Task: estimate the transition-state theory on rev-vdW-DF2//r2SCAN+rVV10 result for the reaction RuCp2 → C10H9Ru* + H* (by C-H scission; RuCp2 = bis(cyclopentadienyl)ruthenium) at a full inhibitor layer of butylphosphonic acid (bound by BuPO3H2 → PC4H10O3* + ½ H2; 5.7 per nm²), less one molecule per cell, on bare Ru(0001) surface (1.57 nm² surface unit cell, gas-phase pressure of 10 Pa) (remark: not checked against measurements; an unconfirmed saddle; assumes that the H is carried off; the reference layer relaxed to a lower form; the top may be a constrained point on the way into the layer; with estimated vibrations).
Answer: log10 of the net rate per site in s⁻¹ at 150 °C, ignoring competing reactions -18.2, log10 of the net rate per site in s⁻¹ at 250 °C, ignoring competing reactions -14.8 and log10 of the net rate per site in s⁻¹ at 350 °C, ignoring competing reactions -12.5

Q: What does RPBE give for the Cu vacancy on Al/Cu-terminated C2/m CuAl(001) (ideal cut, lowest-energy termination, cell with β = 125°) (remark: the same calculation in r2SCAN missed its lab check on pure metals' adatoms; a lower path may exist)?
A: The migration barrier across [0-10] is 1.48 eV and the activation energy for diffusion perpendicular to [0-10] (formation + migration), stoichiometric crystal at 300 °C is 1.70 eV.

Task: estimate the DD-PBE0 result for O at an interstitial site in amorphous In-Ga-Zn oxide (In:Ga:Zn = 2:1:1 at. ratio) (site-averaged) (remark: a learned potential made the glass; not checked against measurements, and a related check on crystals missed).
Answer: (0/2-) charge transition level below the CBM 1.22 eV and (0/2-) charge transition level above the VBM 1.96 eV

Q: What does r2SCAN ΔSCF on r2SCAN+rVV10 geometries give for a surface O atom (bonded to W of the adsorbate; 2.8 Å above the adsorbate-free surface's top heavy atom) beside reacted WF6 (split into F5OW (with O from the slab, on Hf) and F (on Hf)) on bare monoclinic HfO2(001) (coverage 0.95 per nm²) (remark: its lab check passed, but had no case like this; the surface is metastable, as it has a lower form; other products may be lower; less sure, as electrons probably drifted into a level that the hole pulls down)?
A: The oxygen 1s ionisation energy referred to the adsorbate-free surface's vacuum level after calibration against a single measured line is 538.30 eV, the binding energy offset of the oxygen 1s photoemission peak from the substrate's own peak is 2.26 eV and the O 1s XPS shift due to final-state effects, measured from the substrate's own peak is 0.24 eV.

Q: What does ωB97M-V//ωB97X-D3(BJ) give for gaseous Rh(NH2)⁻ (anion of: amidorhodium) (remark: spin-contaminated)?
A: The 2S+1 (ground state) is 2.

Task: estimate the HSE06 ΔSCF on r2SCAN+rVV10 geometries result for a C atom (in C16H36MgN4; bonded to H, N and 2 C; one of 4 alike) of reacted bis(N,N'-diisopropylacetamidinato)magnesium (turned into C16H36MgN4 (with H2 from the slab, on O)) on α-cristobalite SiO2(101) slab with single (Q3) silanols at a coverage of 4.9 nm⁻² (coverage 0.61 × 10¹⁴ cm⁻²) (remark: its lab check passed, but had no case like this; other products may be lower).
Answer: carbon 1s ionisation energy referred to the adsorbate-free surface's vacuum level after calibration against a single measured line 291.97 eV

Task: estimate the HISS result for a W interstitial defect (W_i) in α-gallium nitride (μ_tot(q = +3) = 1 μB, μ_tot(q = +2) = 2 μB, q = +2 in a metastable atomic configuration) (remark: this method missed its lab check).
Answer: (3+/2+) charge transition level above the VBM 2.38 eV and (3+/2+) charge transition level below the CBM 1.68 eV

Task: estimate the DD-PBE0 result for substitutional Cl at the O site in amorphous InGaZnO4 (at an O site originally bonded to In at 2.06 Å, Zn at 2.16 Å, In at 2.21 Å, In at 2.24 Å, Fermi level at the conduction band minimum, against ½Cl2 and ½O2) (remark: a learned potential made the glass; not checked against measurements; one site in one model; includes a lasting rearrangement of the glass).
Answer: defect formation energy, q = +1 2.22 eV